| formula | system | method | remark | result |
|---|---|---|---|---|
| breakup of surface-bound Mo(C6H6)2 into adsorbed Mo(C6H6) and C6H6 fragments on the (110) face of molybdenum already carrying 9.1 CO per square nanometer | A = 1.75 nm² | RPBE//rev-vdW-DF2 | the program warned about an electronic state; the barrier may be too high, as the path starts above the reactants' lowest state; the path may rise further; only an estimate, as no saddle converged; the reactant is unbound in this method, so this means little | energy barrier for the surface reaction from the adsorbed initial state 1.15 eV |
| reaction Ru(EtCp)(dmpd)* → Ru(CH3C(CH2)CHC(CH2)CH2)(EtCp)* + H* on Ru(10-15) precovered with 5.9 CO per nm² | 1.69 nm² cell, dmpd: 2,4-dimethylpentadienyl | RPBE//rev-vdW-DF2 | the reactant is unbound in this method, so this means little | energy barrier for the surface reaction from the adsorbed initial state 0.14 eV |
| surface reaction HCOOH* → CHOH* + O* on the (211) face of rhodium at an initial methylcyclopentadienyl (MeCp) coverage of 1.7 nm⁻² | A = 1.78 nm² | optB88-vdW//rev-vdW-DF2 | the same calculation in rev-vdW-DF2 missed its lab check on clean surfaces' barriers; the layer has a lower arrangement that the search missed | energy barrier for the surface reaction from the adsorbed initial state 0.85 eV; E_a,rev (from separately adsorbed products) 1.02 eV |
| IrO(CH2CHCH2)* dissociation into IrO* and CH2CHCH2* on Ir(100) | - | optB88-vdW//rev-vdW-DF2 | the same calculation in rev-vdW-DF2 missed its lab check; DFT didn't follow the whole path | energy barrier for the surface reaction from the adsorbed initial state 0.96 eV |
| dissociation of surface-bound cyclo[C(CHCH2)CCCHCH] into cyclo[C(CHCH)CCCHCH]* and H* on NiAl(100) terminated by Al | - | r2SCAN+rVV10//rev-vdW-DF2 | the same calculation in rev-vdW-DF2 missed its lab check | energy barrier for the surface reaction from the adsorbed initial state 0.83 eV |
| reaction AlCpI2* → AlCpI* + I* on Al-terminated D023-ZrAl3(110) | - | rev-vdW-DF2 | this method missed its lab check | energy barrier for the surface reaction from the adsorbed initial state 0.07 eV; transition-state energy referenced to the vapor-phase reactant -2.41 eV |